aluminum nitride AlN [P63mc, No. 186], cleavage through a sheet of C on Al sites in the (10-10) plane, WZ phase, C coverage of the plane 1.62 nm⁻² = 1 per 4 primitive surface cells, cell charge q = 0, interlayer distance at the cut 1.79 Å, both surfaces Al–N terminated by r²SCAN+rVV10 on r²SCAN geometries (remark: not checked against measurements; may depend on the slab's thickness) -> change in relaxed work of separation per C atom (bulk-to-surface segregation energy, negative if embrittling) -3.75 eV, change in relaxed work of separation ΔW_sep/W_sep,0 relative to the pure crystal -18.6 %, relaxed cleavage energy (sum over both faces) 4.27 J/m^2